DFT results

Task: estimate the transition-state theory on HSE06-D3(BJ)//r²SCAN+rVV10 result for the reaction [C8H11O2Si]* + Mo(CO)6 → [C8H11O2Si]Mo(CO)5* + CO at a full inhibitor layer of trimethoxy(phenyl)silane (bound by SiPh(OMe)3 + H* → SiC8H11O2* + CH4O; 2.1 per nm²), less one molecule per cell, on amorphous SiO2 with 4.1 OH per nm² (1.45 nm² cell, gas at 10 Pa) (remark: not checked against measurements; one patch of a glass that a learned potential made; the reference layer relaxed to a lower form; the slab has a lower form; with estimated vibrations).
Answer: base-10 logarithm of the per-site net rate in s⁻¹ at 150 °C, assuming no competing reactions -12.3, base-10 logarithm of the per-site net rate in s⁻¹ at 250 °C, assuming no competing reactions -10.0 and base-10 logarithm of the per-site net rate in s⁻¹ at 350 °C, assuming no competing reactions -8.4